compound & space group & functional & result \\
\hline
Sr2NpMoO6 & P21/c & r2SCAN+U & hull distance 0.0 meV per atom; calculated density 7.03 g/cm^3; ΔHf (incl. SOC) -3.097 eV per atom \\
orthorhombic NbNi₂Pd₃ & Cmmm, #65 & r2SCAN meta-GGA & ⟨q_Bader⟩(Nb) 1.46 e; ⟨q_Bader⟩(Ni) -0.03 e; ⟨q_Bader⟩(Pd) -0.47 e \\
monoclinic Na₂CdMoF₈ & C2/m, #12 & r2SCAN+U & heat of formation -2.77 eV per atom \\
Ba4As2Te & I41/amd & r2SCAN+SOC & energy separation of the spin-split valence bands 0.00 meV; spin-splitting parameter α of the valence band 0.00 eV Å; magnitude of the conduction-band spin splitting 0.00 meV; spin-splitting parameter α of the conduction band 0.00 eV Å \\